DFT results

compound & system & theory & minimum C-W distance between adsorbate C and surface W [Å] & largest C-O bond length change, adsorbed minus free molecule [Å] \\
\hline
CO adsorbed on bare monoclinic WO3(001) & coverage 0.92 per nm², intact & r2SCAN+rVV10 & 2.53 & -0.007 \\